With optB86b-vdW on r²SCAN geometries, we obtain for V on Mo's site in Mo2C (space group Pbcn) (remark: not checked against measurements) a solution energy of V relative to bulk V and bulk Mo of -0.65 eV. Calculations on Sn on Ir's site in IrSi (space group Pnma) (rich limits set by the pure elements or spontaneous vacancies, ignoring other compounds) with PBEsol on r²SCAN geometries (remark: not checked against measurements) yield a Sn impurity formation energy in the Ir-rich limit, referenced to bulk Sn of 2.32 eV and a Sn impurity formation energy in the Si-rich limit, referenced to bulk Sn of 0.87 eV.